First-principles data

[DFT-r2SCAN] cerium(IV) oxide (CeO2) (Fm-3m, no. 225), fluorite, sheared on the (001) plane in the [100] direction, all other stresses relaxed to zero (remark: past the first instability in r2SCAN): distance between the Ce-O neighbours that the load stretches most (at 28% shear strain) = 2.629 Å, distance between the Ce-O neighbours that the load stretches most (at 31.5% shear strain) = 2.674 Å, distance between the Ce-O neighbours that the load stretches most (at 35% shear strain) = 2.721 Å, distance between the Ce-O neighbours that the load stretches most (at 38.5% shear strain) = 2.769 Å, distance between the Ce-O neighbours that the load stretches most (at 42% shear strain) = 2.819 Å, distance between the Ce-O neighbours that the load stretches most (at 45.5% shear strain) = 2.870 Å